formula	symmetry	case	method	remark	result
cubic diamond (C)	-	defect pair of hydrogen at an interstitial site and a nitrogen substitutional, μ_tot(q = +1) = 1 μB, μ_tot(q = 0) = 0 μB	HISS	such values missed their lab check	vertical emission energy for radiative electron capture at charge state +1 4.07 eV; vertical excitation energy from the defect level to the CBM, initial charge state 0 5.50 eV; vertical emission energy for radiative hole capture at charge state 0 0.52 eV; vertical optical transition energy for hole ionization at q = +1 1.95 eV
monoclinic HfO2	P21/c	N on O's site next to N on O's site, on the O site with 3 Hf neighbours at a mean 2.08 Å and the O site with 3 Hf neighbours at a mean 2.08 Å, net spin 1 μB at charge +3 and 2 μB at charge +2, in a metastable form at charge +2	HSE06	it has rearranged away from the named sites; the host also self-traps holes; such energies were too low in their lab check	vertical emission energy for radiative hole capture at charge state +2 0.85 eV; vertical optical transition energy for hole ionization at q = +3 3.76 eV
4H-SiC	-	defect pair of aluminum on the silicon site and aluminum on the silicon site, kk configuration on Si sites, total magnetic moment 2 μ_B for q = 0 and 1 μ_B for q = -1, metastable configuration for q = -1	DD-r²SCAN	the spin is unsure; such values missed their lab check	vertical emission energy for radiative electron capture at charge state 0 3.11 eV; vertical excitation energy from the defect level to the CBM, initial charge state -1 3.38 eV; vertical emission energy for radiative hole capture at charge state -1 0.12 eV; vertical optical transition energy for hole ionization at q = 0 0.39 eV
diamond cubic Si	Fd-3m	B on Si's site next to S on Si's site, net spin 0 μB at charge +1 and 1 μB at charge 0	HISS	such values missed their lab check	vertical emission energy for radiative electron capture at charge state +1 0.25 eV; vertical excitation energy from the defect level to the CBM, initial charge state 0 0.38 eV; vertical emission energy for radiative hole capture at charge state 0 1.04 eV; vertical optical transition energy for hole ionization at q = +1 1.17 eV
beta-Ga2O3	C2/m	defect pair of an oxygen vacancy and carbon on the oxygen site, on O bonded to 3 Ga at 1.91 Å on average and O bonded to 4 Ga at 2.01 Å on average, magnetization 1 μB per cell at charge +1 and 0 μB per cell at charge 0, not the lowest-energy form at charge +1	HISS	one charge is never the lowest (negative U); such values missed their lab check	vertical emission energy for radiative electron capture at charge state +1 0.82 eV; vertical excitation energy from the defect level to the CBM, initial charge state 0 3.72 eV
wurtzite GaN	-	defect pair of a gallium vacancy and magnesium on the gallium site, μ_tot(q = -1) = 3 μB, μ_tot(q = -2) = 2 μB	r2SCAN	the spin is unsure; the pair isn't bound at some charges; such energies were too low in their lab check	vertical emission energy for radiative electron capture at charge state -1 0.74 eV; vertical excitation energy from the defect level to the CBM, initial charge state -2 1.49 eV; vertical emission energy for radiative hole capture at charge state -2 0.88 eV; vertical optical transition energy for hole ionization at q = -1 1.62 eV